Calculated properties

Compound  Symmetry  Case  Theory  Remark  Result
ordered Cd0.2Zn0.8S0.6Te0.4  Imm2  -  PET-OMAD-S (machine-learned potential)  -  VRH shear modulus G 24.06 GPa; E_Hill 63.67 GPa; Poisson's ratio (Hill) 0.323; longitudinal wave velocity of the polycrystalline aggregate 4.246 km s⁻¹; polycrystalline shear wave velocity 2.170 km s⁻¹; Debye temperature (elastic) 252.4 K
LaPdIn2Si  I4mm  -  r²SCAN  -  V/N 22.5 Å^3/atom
Mg3Pt3Al2  Immm  -  PET-OMat-S (machine-learned potential)  -  VRH shear modulus G 50.47 GPa; E_Hill 129.1 GPa; Poisson's ratio (Hill) 0.279; longitudinal wave velocity of the polycrystalline aggregate 4.232 km s⁻¹; polycrystalline shear wave velocity 2.344 km s⁻¹; Debye temperature (elastic) 307.9 K
ordered Rb1.5Na0.5AuSb  Pm  -  PBEsol  -  polycrystalline shear wave velocity 1.072 km s⁻¹; Debye temperature (elastic) 111.0 K
Mn5V3  Cmmm  using the Mo5V3 cell parameters  AM05  doubtful  magnetic moment 0.93 μ_B/atom
Ga5Al3Te3Se5  P3m1  +2.4% shear strain between [11-20] and [1-100]  rev-vdW-DF2  -  me* 0.12 m₀
K2MgZrSe3S  P1  -  PBEsol  -  me* 0.48 m₀
AsInO3  Pnma  -  r²SCAN  -  computed lowest direct bandgap 2.707 eV
La6Sn3O2  I4/mmm  (001) plane strained biaxially by +2.4%  r²SCAN  -  unit-cell parameter a 5.038 angstrom; lattice parameter c 26.13 angstrom; ρ_calc 6.115 g/cm³; mean nearest-neighbor separation 2.723 angstrom; minimum first-shell distance around La 2.395 angstrom; longest La bond length in the first coordination shell 2.579 angstrom
sodium selenate (Na2SeO4)  Cmcm  under uniaxial strain of +0.75% in the [010] direction  r²SCAN  -  harmonic mean of the directional hole effective masses 3.230 m₀; E_strain 0.433 meV per atom; uniaxial stress (tension positive) 0.604 GPa
ordered NbAs0.5P0.5  Cm  under uniaxial strain of -1.5% in the [001] direction  AM05  -  D(E) averaged from about 0.4 eV below to about 0.4 eV above EF 0.288 states/eV per atom
VRuCoIn  P4mm  -  r²SCAN  -  stiffness matrix element C12 116.5 GPa; stiffness matrix element C13 132.7 GPa; stiffness matrix element C33 239.4 GPa; stiffness matrix element C44 97.02 GPa; largest local spin magnetic moment μ_spin 1.378 μB; Poisson's ratio (Hill) 0.286